Relaxed structures from a DFT study of Al(CH3)3 adsorbed on Rh(111) precovered with 1.3 acac per nm²

They can include metastable forms and reference structures, such as a clean host or a free molecule. Learned potentials proposed many of the starting structures, and made any amorphous part.

A slab (AlC13H23O4Rh100), relaxed in rev-vdW-DF2 with the first 50 atoms held:
141
Lattice="13.4753 0 0 -6.7377 11.67 0 0 0 30" pbc="T T F"
Rh 0 1.556 6
Rh 2.695 1.556 6
Rh 5.39 1.556 6
Rh 8.085 1.556 6
Rh 10.78 1.556 6
Rh -1.347 3.89 6
Rh 1.348 3.89 6
Rh 4.043 3.89 6
Rh 6.738 3.89 6
Rh 9.433 3.89 6
Rh -2.695 6.224 6
Rh 0 6.224 6
Rh 2.695 6.224 6
Rh 5.39 6.224 6
Rh 8.085 6.224 6
Rh -4.043 8.558 6
Rh -1.347 8.558 6
Rh 1.348 8.558 6
Rh 4.043 8.558 6
Rh 6.738 8.558 6
Rh -5.39 10.892 6
Rh -2.695 10.892 6
Rh 0 10.892 6
Rh 2.695 10.892 6
Rh 5.39 10.892 6
Rh 1.348 0.778 8.2
Rh 4.043 0.778 8.2
Rh 6.738 0.778 8.2
Rh 9.433 0.778 8.2
Rh 12.128 0.778 8.2
Rh 0 3.112 8.2
Rh 2.695 3.112 8.2
Rh 5.39 3.112 8.2
Rh 8.085 3.112 8.2
Rh 10.78 3.112 8.2
Rh -1.347 5.446 8.2
Rh 1.348 5.446 8.2
Rh 4.043 5.446 8.2
Rh 6.738 5.446 8.2
Rh 9.433 5.446 8.2
Rh -2.695 7.78 8.2
Rh 0 7.78 8.2
Rh 2.695 7.78 8.2
Rh 5.39 7.78 8.2
Rh 8.085 7.78 8.2
Rh -4.043 10.114 8.2
Rh -1.347 10.114 8.2
Rh 1.348 10.114 8.2
Rh 4.043 10.114 8.2
Rh 6.738 10.114 8.2
Rh -1.353 6.996 10.348
Rh -4.043 11.666 10.35
Rh 8.084 0.003 10.356
Rh 10.789 0.01 10.391
Rh 1.343 2.333 10.352
Rh 4.045 2.338 10.351
Rh 6.741 2.339 10.352
Rh 9.437 2.34 10.371
Rh 12.11 2.32 10.366
Rh -0.005 4.663 10.354
Rh 2.693 4.675 10.355
Rh 5.401 4.676 10.357
Rh 8.108 4.668 10.422
Rh 10.782 4.66 10.358
Rh 1.318 6.989 10.399
Rh 4.041 7.005 10.356
Rh 6.752 7.003 10.379
Rh 9.43 6.975 10.396
Rh -2.7 9.329 10.355
Rh -0.002 9.338 10.353
Rh 2.702 9.338 10.355
Rh 5.413 9.32 10.391
Rh 8.088 9.326 10.357
Rh -6.722 11.653 10.388
Rh -1.376 11.658 10.398
Rh 8.057 1.543 12.514
Rh 0.012 1.577 12.515
Rh 2.707 1.613 12.513
Rh 5.391 1.577 12.526
Rh -1.314 3.875 12.544
Rh 1.373 3.898 12.516
Rh 4.05 3.905 12.528
Rh 6.717 3.881 12.528
Rh 2.685 6.23 12.529
Rh 5.356 6.219 12.52
Rh -2.669 6.296 12.534
Rh -4.028 8.569 12.533
Rh -1.313 8.604 12.507
Rh 1.361 8.579 12.53
Rh 4.033 8.562 12.529
Rh -0.003 10.9 12.531
Rh 2.684 10.879 12.527
Rh 5.396 10.886 12.524
Rh 10.788 1.544 12.603
Rh -0.011 6.236 12.614
Rh 8.093 6.224 12.582
Rh -2.712 10.918 12.608
Rh -5.388 10.974 12.557
Rh 9.449 3.877 12.689
Rh 6.745 8.566 12.723
O -1.468 5.917 14.26
O -4.178 10.59 14.259
C -1.684 4.562 14.491
C -4.367 9.232 14.494
O 10.522 1.863 14.609
C 10.331 4.27 14.632
O 7.9 6.516 14.609
C 7.654 8.914 14.663
C 9.799 2.95 14.813
C 7.149 7.582 14.833
H 9.735 5.091 15.055
H 7.067 9.719 15.126
H 7.95 1.908 15.21
H 0.309 4.207 15.245
H 5.33 6.485 15.199
H -2.352 8.908 15.204
C -0.733 3.968 15.506
C -3.386 8.664 15.494
C 8.53 2.758 15.606
H -0.856 2.878 15.561
H 7.907 3.663 15.607
C 5.892 7.334 15.625
H -3.488 7.574 15.567
H 5.241 8.217 15.662
H -0.951 4.405 16.498
H -3.582 9.113 16.485
H 8.809 2.51 16.646
H 6.181 7.049 16.652
H 6.669 3.907 18.113
H 5.168 4.864 18.075
C 6.006 4.548 18.715
H 6.589 5.456 18.952
H 2.848 3.847 20.288
Al 5.418 3.669 20.374
H 7.645 2.423 20.918
C 3.612 4.016 21.064
H 6.235 1.464 21.41
C 6.64 2.489 21.36
H 3.507 5.073 21.364
H 3.347 3.401 21.936
H 6.754 2.817 22.406
